{"formula": "Si₂(ads) → 2 Si(ads) on Mo(110)", "xc": "RPBE//rev-vdW-DF2", "remark": "the saddle is mainly another motion than the bond's breaking", "barrier height from the adsorbed reactant to the transition state [eV]": 0.70}
{"formula": "decomposition of surface-bound CCO to surface-bound C2 and oxygen adatom on Ru(101̄5)", "xc": "optB88-vdW//rev-vdW-DF2", "remark": "the same calculation in rev-vdW-DF2 missed its lab check", "barrier height from the adsorbed reactant to the transition state [eV]": 1.14}